{"formula": "an extra Ir atom in amorphous HfO2", "case": "charge 0, mean over cells' lowest sites", "xc": "DD-PBE0 on r2SCAN geometries", "remark": "not checked against measurements; a learned potential made the glass; the glass settled further in some cells", "solution energy relative to a free Ir atom [eV]": -2.89}
{"formula": "Si28B24N54C8H10 model of amorphous SiBCN with 8 at.% hydrogen", "case": "one HF molecule, lowest-energy site in one cell, centered 2.08 Å from the nearest atom of the pristine glass, shortest contact H–N 1.63 Å", "xc": "PBE0-D3(BJ) on r2SCAN+rVV10 geometries", "remark": "not checked against measurements; the glass is a bond-switching model; for the intact gas, which may also react with the glass", "solution energy (relative to the free gas, negative if bound) [eV]": -0.62}